Computed values

gas-phase reaction InH2(NMe2) → InH + HNMe2 by ωB97M(2)//PBE0-D3(BJ) (remark: not checked against measurements) -> heat of reaction at 298 K (ΔH, negative if exothermic) 26.6 kJ mol⁻¹
gas-phase reaction AlCpI2 → AlCpI + I by r²SCAN-D4//PBE0-D3(BJ) (remark: not checked against measurements) -> ΔH_rxn at 298 K 297.8 kJ mol⁻¹
gas-phase reaction AsEt3 + NH3 → AsEt2(NH2) + C2H6 by ωB97M(2)//PBE0-D3(BJ) (remark: not checked against measurements) -> heat of reaction at 298 K (ΔH, negative if exothermic) -5.9 kJ mol⁻¹
gas-phase reaction SiMe3(NiPr2) → SiHMe3 + iPrN=CMe2 by ωB97M-V//PBE0-D3(BJ) (remark: not checked against measurements) -> heat of reaction at 298 K (ΔH, negative if exothermic) 115.9 kJ mol⁻¹, Gibbs free energy change of the reaction at 298 K and 1 bar 59 kJ mol⁻¹, Gibbs free energy change of the reaction at 500 K and 1 bar 20 kJ mol⁻¹, Gibbs free energy change of the reaction at 700 K and 1 bar -18 kJ mol⁻¹
the gas-phase reaction GaCl2(OiPr) → GaHCl2 + Me2CO by PBE0-D3(BJ) (remark: not checked against measurements) -> heat of reaction at 298 K (ΔH, negative if exothermic) 93.1 kJ mol⁻¹, ΔS of reaction at T = 298 K and p = 1 bar 172 J/(mol K)
gas-phase reaction MoO2(NMe2)2 → MoO2H(NMe2) + MeN=CH2 by ωB97M(2)//PBE0-D3(BJ) (remark: not checked against measurements) -> heat of reaction at 298 K (ΔH, negative if exothermic) 168.3 kJ mol⁻¹
gas-phase reaction Al(CH2CHCH2)Cl2 → Al(CH2CHCH)Cl + HCl by r²SCAN+rVV10//PBE0-D3(BJ) (remark: not checked against measurements) -> ΔH_rxn at 298 K 252.1 kJ mol⁻¹
gas-phase reaction SeH(OiPr) → SeH(OH) + propene by ωB97M-V//PBE0-D3(BJ) (remark: not checked against measurements) -> heat of reaction at 298 K (ΔH, negative if exothermic) 71.5 kJ mol⁻¹, Gibbs free energy change of the reaction at 298 K and 1 bar 20 kJ mol⁻¹, Gibbs free energy change of the reaction at 500 K and 1 bar -16 kJ mol⁻¹, Gibbs free energy change of the reaction at 700 K and 1 bar -51 kJ mol⁻¹
gas-phase reaction W((CH3)3CN)2(N(CH3)2)2 → WH((CH3)3CN)2(N(CH3)2) + CH3NCH2 by optB88-vdW//PBE0-D3(BJ) (remark: not checked against measurements) -> ΔH_rxn at 298 K 153.3 kJ mol⁻¹
gas-phase reaction In(acac)3 + HF → InF(acac)2 + Hacac, acac: acetylacetonato by PBE0-D3(BJ) (remark: not checked against measurements) -> heat of reaction at 298 K (ΔH, negative if exothermic) 31.7 kJ mol⁻¹, ΔS of reaction at T = 298 K and p = 1 bar 68 J/(mol K)
gas-phase oxidative addition of Si₂H₆ to Ir(CH₂CHCH₂)(CO)₂ to form Ir(CH₂CHCH₂)(SiH₃)₂(CO)₂ by PBE0-D3(BJ)//ωB97X-D3(BJ) (remark: the same calculation in ωB97M-V missed its lab check on transition metals' reaction enthalpies) -> heat of reaction ΔH at 298 K -113.9 kJ mol⁻¹
gas-phase reaction Al(C2H5)I2 → AlI2 + C2H5 by r²SCAN+rVV10//PBE0-D3(BJ) (remark: not checked against measurements) -> ΔH_rxn at 298 K 280.8 kJ mol⁻¹
gas-phase insertion reaction of SiF₂ with RhCl(CO)₂ giving Rh(SiClF₂)(CO)₂ by ωB97M-V//ωB97X-D3(BJ) (remark: this method missed its lab check on transition metals' reaction enthalpies) -> heat of reaction ΔH at 298 K -219.4 kJ mol⁻¹, reaction free energy ΔG at 100 °C and 1 bar -157.6 kJ mol⁻¹, reaction free energy ΔG at 200 °C and 1 bar -140.6 kJ mol⁻¹, reaction free energy ΔG at 300 °C and 1 bar -123.8 kJ mol⁻¹, reaction free energy ΔG at 400 °C and 1 bar -107.1 kJ mol⁻¹
gas-phase reaction Al(CH3CH(CH2)CH3)2(N(CH3)2) → Al(CH3CH(CH2)CH3)(N(CH3)2)(CH3) + CH3CHCH2 by ωB97M-V//PBE0-D3(BJ) (remark: not checked against measurements) -> ΔH_rxn at 298 K 79.0 kJ mol⁻¹
gas-phase oxidative addition Ir(MeCp) + SiH4 → IrH(MeCp)(SiH3) by PBE0-D3(BJ)//ωB97X-D3(BJ) (remark: the same calculation in ωB97M-V missed its lab check on transition metals' reaction enthalpies; strong spin-orbit coupling is left out) -> heat of reaction ΔH at 298 K -308.2 kJ mol⁻¹
gas-phase reaction Si2Cl6 + H2O → Si(SiCl3)Cl2(OH) + HCl by CCSD(T)//PBE0-D3(BJ) -> heat of reaction at 298 K (ΔH, negative if exothermic) -15.7 kJ mol⁻¹